With rev-vdW-DF2//r2SCAN+rVV10, we obtain for the reaction CH3* + H* → CH4(g) (recombinative desorption) at two top atoms that surface each other across a trough (Si-CH3 and Ge-H) on H-terminated Si(110) (except at the reaction site) (1.25 nm² cell) (remark: not checked against measurements) a ΔE_rxn (to separated products) of 1.66 eV, a reaction energy (to the adsorbed products, before desorption) of 1.56 eV and an E_des of the gas-phase product of 0.11 eV.

With RPBE//r2SCAN+rVV10, we obtain for the etch step (*O)2SiF2 + HF(g) + HF(g) → (*O)SiF3 + *OH + HF(g) (HF breaking the Si-O back bond, with a second HF as the proton's relay) on F-terminated α-quartz SiO₂(0001) (9.7 F/nm²) (1.44 nm² cell) (remark: not checked against measurements) a pre-reaction coadsorption energy of the two molecules (negative values indicate binding) of -0.12 eV, a relative energy of the separated products (separated reactants = 0) of 0.28 eV, a ΔE on going from isolated reactants to isolated products at the preferred site among those tested of -0.08 eV and an energy change on forming the adsorbed products from the separated reactants of 0.27 eV.

Calculations on Pca2₁ ZrO₂:N (3.12% anion-site substitution, 1.56% of O sites vacant for charge compensation) (stress-free, Zr32O61N2 cell, uniform polarization reversal with the polar and spacer layers swapping roles) with HSE06 on r2SCAN+rVV10 geometries (remark: not checked against measurements) yield an energy barrier to polarisation reversal, ΔEb of 48.6 meV per formula unit.

Calculations on a van der Waals bilayer of WSSe in AbA BcB registry with the S sides of its two S-W-Se layers facing each other (sites lettered from the bottom, anions in capitals, doped by two symmetric gates, carriers at 300 K, atoms held fixed, steps are vacuum above minus below, each extrapolated to the plane midway between the outermost atoms) with r2SCAN+rVV10 (remark: this method missed its lab check) yield a potential step at a hole density of 3×10¹³ cm⁻² of -48.5 mV, a potential step at a hole density of 1×10¹³ cm⁻² of -57.9 mV, a potential step at a hole density of 0.3×10¹³ cm⁻² of -61.7 mV, an electrostatic potential step Δφ in the undoped limit of -63.5 mV, a step in electrostatic potential with 0.3×10¹³ excess electrons per cm² of -48.8 mV and a step in electrostatic potential with 1×10¹³ excess electrons per cm² of -32.6 mV.

Calculations on outward diffusion of H at the Si-terminated tetragonal WSi2(112) surface (1.2 H atoms/nm², from its most stable site 2.15 to 4.3 Å deep to that up to 2.15 Å deep, no tunneling) with BEEF-vdW + harmonic transition-state theory on rescaled rev-vdW-DF2 geometries and vibrations (remark: not checked against measurements) yield a log10 k (k in s⁻¹) at 200 °C of 12.8, a log10 k (k in s⁻¹) at 300 °C of 12.9 and a log10 k (k in s⁻¹) at 400 °C of 12.9.

With PBEsol, we obtain for monoclinic P21/c ZrO₂ with 12.5% cation-site Nd doping and 3.12% of O sites vacant for charge compensation (stress-free, one quasi-random Zr28Nd4O62 cell) (remark: not checked against measurements) an average high-frequency dielectric constant ε∞ of 5.17.

With HISS, we obtain for defect complex of an oxygen vacancy and an added fluorine atom near the a-Al₂O₃/a-In₃GaZn₂O₈ heterointerface (2.6 Å into the amorphous In3GaZn2O8 from interface 1) (remark: one site in one model; the defect moves or rebonds away from this site; a lower structure may be missing; not checked against measurements) an energy of reaction for passivation, atoms referenced to F₂ molecules, Fermi energy at midgap of a-In₃GaZn₂O₈ (negative = exothermic) of -3.51 eV and a ΔE of the reaction defect + HF → passivated defect + 1/2 H₂ at EF = midgap of amorphous In₃GaZn₂O₈ (ΔE < 0 exothermic) of -0.47 eV.

With LAK, we obtain for CaNi₄B [P6/mmm, hexagonal] (r2SCAN structure) a product of bulk resistivity and electron mean free path for current along a, with constant mean free path of 16.2 ×10⁻¹⁶ Ω m², a ρ₀λ product along c (constant mean free path approximation) of 15.0 ×10⁻¹⁶ Ω m² and a ρ0λ from the directionally averaged conductivity in the constant-mean-free-path approximation of 15.8 ×10⁻¹⁶ Ω m².

With ωB97M-V//ωB97X-D3(BJ), we obtain for the gas-phase silylation RhCl(PF3)2 + SiH2Cl2 → Rh(SiHCl2)(PF3)2 + HCl (remark: not checked against measurements) a molar reaction enthalpy ΔrH at T = 298 K of 21.2 kJ mol⁻¹, a ΔG_rxn (100 °C, 1 bar) of 32.5 kJ mol⁻¹, a ΔG_rxn (200 °C, 1 bar) of 35.8 kJ mol⁻¹, a ΔG_rxn (300 °C, 1 bar) of 39.0 kJ mol⁻¹ and a ΔG_rxn (400 °C, 1 bar) of 42.2 kJ mol⁻¹.

With PBE0-D3(BJ), we obtain for the gas-phase reaction Cu(nacnac)2 → Cu(nacnac) + nacnac (nacnac: N,N'-dimethyl-2,4-pentanediiminato) a reactant Cu-N distance to the leaving group of 1.953 Å, a total Mayer-Wiberg bond order to the leaving ligand of 0.65, a Bader fragment charge of the leaving ligand before dissociation of -0.54 e and an electronic dissociation energy to frozen fragments of 365 kJ mol⁻¹.

Calculations on the exchange of a solute Re atom with a neighboring Au vacancy in Au [Fm3̄m, cubic] (2.92 Å jump with fractional vector 0, 0.5, 0.5) with RPBE + a wind-force scattering model (remark: the same calculation in r2SCAN missed its lab check; the functionals differ widely; not relaxed in its magnetic state; may depend on the cell's size) yield an electron-wind parameter K = ρZ_wind for I ∥ jump vector, counted negative when the wind drives the atom along the electron flow of -387 uOhm cm.

Calculations on Pb-doped polar orthorhombic Hf₀.₅Zr₀.₅O₂ (Pca2₁) with Pb on 3.12% of cation sites and charge-compensating vacancies on 1.56% of O sites (stress-free, one quasi-random Zr16Hf15PbO63 cell, single domain, axis 1 the long one and 3 along the polarization as counted from fluorite) with PBEsol (remark: not checked against measurements) yield an e33 piezoelectric coefficient of -1.37 C/m2, an e31 piezoelectric coefficient of -1.54 C/m2, an e32 piezoelectric coefficient of -1.67 C/m2, an e15 piezoelectric coefficient of -0.24 C/m2 and an e24 piezoelectric coefficient of 0.70 C/m2.

Calculations on the C–Cr complex (C(Si)–Crᵢ) in diamond cubic Si (charge 0, spin 2, about Cs symmetry, nucleus: C with 3 Si at 1.91 to 1.94 Å and 1 Cr at 2.08 Å, part of the defect, 2.08 Å from the atom with the most spin) with PBEsol on HSE06 geometries yield a N↑ − N↓ in the atom's Voronoi cell of 0.005 electrons.

Calculations on *CH₂ → *CH + *H on the Al/Co-terminated CoAl(110) facet with optB88-vdW//rev-vdW-DF2 (remark: the same calculation in rev-vdW-DF2 missed its lab check) yield a forward activation barrier from the adsorbed reactant of 0.06 eV.

Calculations on Mo(NMe2)4 adsorbed on Ru(0001), with a full layer of H in fcc hollows (coverage 0.99 per nm², intact) with rev-vdW-DF2 (remark: not checked against measurements; at best metastable, as a reacted form is lower in r2SCAN+rVV10) yield an adsorption energy E_ads (negative = exothermic) of -1.28 eV.

With HSE06, we obtain for an As dangling bond with one As, one Ga and one In back-bond near the Al₂O₃/As-terminated In₀.₅Ga₀.₅As(001) interface (1.4 Å into the In0.5Ga0.5As from interface 2, the lower As-terminated (001) face of In0.5Ga0.5As against Al2O3, total charge 0, reaction: As• + NH3 → As-NH2 + H) (remark: one path at one site in one model; the bonds that change differ from those named; the released atom ends up bonded, not free; the products have a lower arrangement; not checked against measurements) a reverse activation energy of 0.48 eV and a total-energy change from initial to final state of 0.48 eV.

With r2SCAN+rVV10//PBE0-D3(BJ), we obtain for the gas-phase reaction Ti(CH3CH(CH3)O)4 → Ti(CH3CH(CH3)O)3(CH3) + CH3CHO (remark: the same calculation in ωB97M-V missed its lab check on main-group barriers) an enthalpy of activation at 298 K for a single step of 216.2 kJ mol⁻¹.

Calculations on wurtzite AlN with 16.7% B on the cation sublattice ((0001) film at +2% biaxial strain, one quasi-random Al40B8N48 cell) with r2SCAN (remark: the same calculation in r2SCAN+rVV10 missed its lab check) yield a thickness-mode electromechanical coupling coefficient kt² of 8.9 %.

Calculations on interfacial O in the Cu(111)/Ta-TaN(0001) coincidence interface (Ta-terminated TaN, WC structure type) (substituting for Cu 0.2 Å from the interface plane, towards the TaN, one solute atom per 0.66 nm², matched at 4:3 surface cells, rotated by 30°, TaN strained by -0.6% and -0.6%) with r2SCAN (remark: not checked against measurements; an idealized interface, with no sites tried inside the TaN; the solute relaxes over 1 Å off that site) yield an energy of the segregated solute minus that of the solute on an interstitial site in bulk Cu of -1.63 eV.

With r2SCAN, we obtain for polar orthorhombic (Pca21) Hf0.5Zr0.5O2 with Y on 6.25% of the cation sites and compensating vacancies on 1.56% of the O sites (stress-free, one quasi-random Hf15Zr15Y2O63 cell, uniform polarization reversal with oxygen crossing the cation planes, through Pbcm) (remark: not checked against measurements) an energy barrier to polarisation reversal, ΔEb of 158.2 meV per formula unit, a reaction energy of polarization switching, E_final − E_initial, without dopant rearrangement of 3.7 meV per formula unit and a ½ΔP on switching, c-axis component of 67.7 μC/cm2.

Calculations on an O atom (bonded to 2 In and 2 Zn; 3.01 Å from the defect) at an O vacancy (charge +2; the missing O was bonded to 4 In; nearest metals In at 2.1 Å, In at 2.2 Å, In at 2.4 Å, In at 2.8 Å and Zn at 3.0 Å) in In-Zn-O in the amorphous phase (In:Zn at. ratio 1:2) with r2SCAN (remark: not checked against measurements; a learned potential made the glass; includes a lasting rearrangement of the glass; without the cell's charged background, about 0.2 eV higher per unit of positive charge; with the core hole its sign may differ) yield an initial-state ΔBE(O 1s) vs. the O mean in the defect-free film of 0.22 eV and a defect-induced initial-state shift in the O 1s binding energy of the same atom of 0.33 eV.

Calculations on the reaction Si-O + H2 → Si-H + H-O of one molecule with one Si-O bond in amorphous SiOCN (hydrogen content 11 at.%, cell composition Si₄₀O₄₀N₁₈C₁₀H₁₄) (at one 1.62 Å bond picked as typical, with the attacked Si bonded to 3 O and 1 N, and the leaving O to 2 Si at an angle of 120° to the bond, with the molecule beside it, before it reacts) with r2SCAN+rVV10 (remark: the glass is a bond-switching model) yield a net charge on the attacked Si by Bader partitioning of 3.21 e, a Bader charge on the leaving O atom of -1.64 e, an AIM charge on the attacking hydrogen atom from the reactant molecule of -0.01 e and a q_Bader(transferred H) of 0.02 e.

Calculations on the Al–Sn complex (AlGa–SnIn) in InGaZnO₄ [P2/m, monoclinic] (Ga and Zn ordered in rows, charge +1, on the In site with 6 O at 2.17 to 2.23 Å, atom: O with 1 Al at 1.94 Å, 1 Sn at 2.13 Å and 2 In at 2.27 Å, 1.9 Å from the defect) with HSE06 ΔSCF on r2SCAN geometries (remark: such values missed their lab check) yield an O 1s binding energy shift with respect to the corresponding site in the pristine bulk of 0.56 eV and an O 1s core-level shift with respect to the site-averaged pristine bulk value of 0.46 eV.

With PBEsol + Kubo-Greenwood, we obtain for Mo₅₄Si₃₆C₁₀ in the amorphous state (melt-quenched, atoms at rest) (remark: the same calculation in r2SCAN missed its lab check on glasses; a learned potential made the glass) a residual resistivity of 178 uOhm cm.

Calculations on the reaction O-TiCl3* + H2O → O-TiCl2(OH)* + HCl (co-reactant's ligand exchange; following O-H* + TiCl4 → O-TiCl3* + HCl; the grafted Ti is bonded to one O and one OH of the surface) on hydroxylated anatase TiO2(001), with 4.7 terminal OH per nm² (1.28 nm² cell) with transition-state theory on HSE06-D3(BJ)//r2SCAN+rVV10 (remark: r2SCAN+rVV10 missed its lab check on barriers; a higher saddle may lie on the way; the barrier may be largely the molecule's release from another site) yield a lg(k/s⁻¹), adsorbed state → TS, at 400 °C of 5.7.

Calculations on the second intermediate in the aqueous oxidation of the Ge-Si bond of GeH2(SiH3)-SiH3 (a cluster model of SiGe) by H2O2 with NH3 (3 further explicit waters, etchant at 1 mol/L, its parts already together, multistep oxidation; at this point: with the bond broken and nothing in its place) with B3LYP-D4/C-PCM yield an interatomic distance r(Ge-Si) for the bond to the departing group of 4.424 Å.

Calculations on the gas-phase reaction Ir(C5Me5)(C2H4)2 → Ir(C2H4)2 + C5Me5 with CCSD(T)//PBE0-D3(BJ) (remark: not checked against measurements) yield a DH_298 (bond dissociation enthalpy) of 382.1 kJ mol⁻¹.

With PBE0-D3(BJ)//ωB97X-D3(BJ), we obtain for the reactant complex of the gas-phase reaction Mo(MeCp)(CO)2(NO) + Si(OH)4 → Mo(OSi(OH)3)(CO)2(NO) + MeCpH (singlet; second reactant: a molecular model of a silanol, in a model with no Si-H; surface modeled: silica; MeCpH: 1-methylcyclopentadiene) (remark: not checked against measurements) a 298 K enthalpy referenced to the isolated reactants of -28.5 kJ mol⁻¹.

With HSE06 on r2SCAN+rVV10 geometries, we obtain for the AbA-CaC-AbA polytype of 3-layer WS₂ (sites lettered from the bottom, anions in capitals, in an applied vertical field D/ε0, positive upward, atoms held fixed, steps are vacuum above minus below, without the applied field's own drop) (remark: not checked against measurements) a dipole potential step at E_ext = -2 V/nm of -3024.4 mV, a dipole potential step at E_ext = 0 V/nm of 0.0 mV and a dipole potential step at E_ext = 2 V/nm of 3024.3 mV.

With B2GP-PLYP-D3(BJ)//ωB97X-D3(BJ), we obtain for the electron-induced dipolar dissociation of gaseous HfCl₃(OSiH₃) into HfCl₃⁺ and SiH₃O⁻ (remark: not checked against measurements) a minimum energy thermochemically required for the reaction at 0 K of 10.80 eV.

With r2SCAN, we obtain for Ru interstitial in a-Al₃O₃N (charge +1, mean over cells) (remark: a learned potential made the glass) a Bader net charge qB of Ru at the initial site of the migration path of 0.36 e, a M_tot at the migration IS of 1 Bohr magnetons, a nearest-neighbour distance of Ru in the initial state of migration of 2.12 Å and a host strain energy at the start of the migration path of 1.48 eV.

Calculations on gaseous BMeF2 (name: difluoro(methyl)borane) with binary-encounter-Bethe (BEB) theory on Hartree-Fock orbitals with an ωB97M-V threshold (remark: not checked against measurements) yield a total electron-impact ionization cross section at the peak of 5.98 Å² and an electron energy at the peak of the ionisation cross section of 99 eV.